We ran PET-OMat-S (machine-learned potential) on Ca_Si[0] (4-fold site) in Ca2Pt4CuSi3 (P-4m2, no. 115) (30-atom cell, from the pure elements) and found that its formation energy is 0.80 eV. We ran DFT (r2SCAN) on Ni_Sc[0] in Sc2NiAl8 (P4/mmm, no. 123) (44-atom cell, from the pure elements) and found that its formation energy is 2.02 eV. We ran TM on a neutral Na vacancy in Na2IrF6 (P-31m) (27-atom cell, from the pure elements) (remark: doubtful: it includes the strain energy of another functional's geometry) and found that its formation energy is 4.07 eV. We ran mBEEF on Va_Ru[0] in V2Ru (I4/mmm, no. 139) (27-atom cell, Ru-rich) (remark: doubtful: it includes the strain energy of another functional's geometry) and found that its formation energy is 3.50 eV.